Q: What does DFT-PBE give for In substituting for Ge (site 2 of 2) in 4H-Ge [P63/mmc] (12.5% In) (remark: doubtful)?
A: The total spin moment m_s of the cell is 0.154 μ_B and the maximum atom-resolved spin moment is 0.028 μ_B.

Q: What does HSEsol give for the As_Se defect in CdHgSSe [P3m1] (1 out of 9)?
A: The total spin moment m_s of the cell is 1.006 μ_B and the maximum atom-resolved spin moment is 0.155 μ_B.

Q: What does DFT-PBE give for the neutral Bᵢ defect in α-B₂O₃ [P3₁21] (45-atom simulation cell)?
A: The total spin moment m_s of the cell is 1 μ_B and the maximum atom-resolved spin moment is 0.105 μ_B.

Q: What does DFT (LDA) give for the neutral V_P defect in Al₃PAs₂ [I4̄m2] (30-atom simulation cell)?
A: The total spin moment m_s of the cell is 1 μ_B and the maximum atom-resolved spin moment is 0.044 μ_B.

Task: estimate the DFT (LDA) result for the Zn_Ga defect (site 2 of 3) in ordered In₀.₂₅Ga₀.₇₅S [P3m1] (1 out of 12) (remark: doubtful: a missing or small moment may come from starting with too little spin, or none).
Answer: total spin moment m_s of the cell 0.000 μ_B and maximum atom-resolved spin moment 0.000 μ_B

Q: What does r2SCAN+D3(BJ) give for the Se_I defect in demicheleite-(I) (BiSI) [Pnma] (1 out of 8)?
A: The total spin moment m_s of the cell is 0.999 μ_B and the maximum atom-resolved spin moment is 0.485 μ_B.

Task: estimate the DFT-r2SCAN result for the neutral V_Sr defect in SrHfO₃ [Pnma] (40-atom simulation cell).
Answer: total spin moment m_s of the cell 2 μ_B and maximum atom-resolved spin moment 0.186 μ_B

Task: estimate the DFT-PBEsol result for the neutral V_Ba defect in Ba₂ZrHfO₆ [P4/mmm] (30-atom simulation cell) (remark: doubtful).
Answer: total spin moment m_s of the cell 0.442 μ_B and maximum atom-resolved spin moment 0.043 μ_B